First-principles data

- Al3 Au1 Hf3 Ni1 Pd1 (space group No. 143), Pd_Hf^{×}, 27-atom cell: MS0 density of electronic states g(E) within roughly 0.4 eV on either side of the Fermi level 0.547 states/eV per atom
- Ca1 Hg1 P2 Sr1 (space group No. 36), (100) face, 8.5 Å film: hybrid DFT (HSE06) E_surf 0.94 J m-2
- B1 K3 P2 (space group No. 15), (110) face, 6.2 Å film: HISS (remark: doubtful: it includes the strain energy of another functional's geometry) E_surf 0.25 J m-2
- zinc-blende ZnO, H_O, 12.5% H: hybrid DFT (HSE06) calculated largest energy gap near the Fermi level 2.977 eV, calculated HOMO-LUMO gap 0.000 eV; vs measured: undoped ZnO (zinc blende, F-43m): band gap = 3.27 eV